{"compound": "InBr (indium(I) bromide)", "system": "2D sheet", "method": "LDA", "E_vac − E_VBM [eV]": 5.0}
{"compound": "HfZrSeS3O2", "system": "2D sheet, biaxial in-plane strain ε = -1%", "method": "HSEsol", "remark": "doubtful", "E_vac − E_VBM [eV]": 5.8}
{"compound": "AlAs (aluminum arsenide)", "system": "2D sheet", "method": "LDA", "E_vac − E_VBM [eV]": 5.4}
{"compound": "BiSbSeTe2", "system": "2D sheet", "method": "HSE06", "remark": "doubtful", "E_vac − E_VBM [eV]": 5.6}
{"compound": "ordered Sn0.5Ge0.5Te", "system": "2D sheet, biaxial in-plane strain ε = +2%", "method": "LDA", "remark": "doubtful", "E_vac − E_VBM [eV]": 4.4}
{"compound": "ordered PbS0.5Se0.5", "system": "2D sheet", "method": "LDA", "remark": "doubtful", "E_vac − E_VBM [eV]": 4.5}
{"compound": "GaSe", "system": "sheet, +1% uniaxial strain along a shortest lattice vector", "method": "PBE+D3", "E_vac − E_VBM [eV]": 5.7}
{"compound": "SnSb2Te4", "system": "2D sheet", "method": "r2SCAN", "E_vac − E_VBM [eV]": 4.8}
{"compound": "ordered SnS0.5Se0.5", "system": "2D sheet", "method": "PBE", "E_vac − E_VBM [eV]": 4.3}
{"compound": "ordered W0.5Mo0.5S2", "system": "2D sheet", "method": "PBEsol", "E_vac − E_VBM [eV]": 5.8}
{"compound": "ZrSSe", "system": "2D sheet", "method": "PW91", "remark": "doubtful", "E_vac − E_VBM [eV]": 5.9}
{"compound": "GaTe (gallium telluride)", "system": "2D sheet, uniaxially strained in-plane by +4%, normal to a shortest lattice vector, remaining dimensions unchanged", "method": "HSE06@PBE", "E_vac − E_VBM [eV]": 5.5}